Calculated properties

formula  system  method  remark  Δd_7,8/d_bulk (cation layers counted from the positive-polarization face) [%]
a free-standing (011) film of 8 cation layers cut from polar orthorhombic (Pca21) HfO2  polar axis c, with 4 H2O taken up on each face per 37 Å² cell  r2SCAN+rVV10  not checked against measurements  0.5
free-standing (011) slab of polar orthorhombic (Pca21) Hf0.5Zr0.5O2 with 8 cation layers  polar axis c, Hf and Zr in alternate planes, with 5 H2O taken up on each face per 37 Å² cell  r2SCAN+rVV10  not checked against measurements  0.3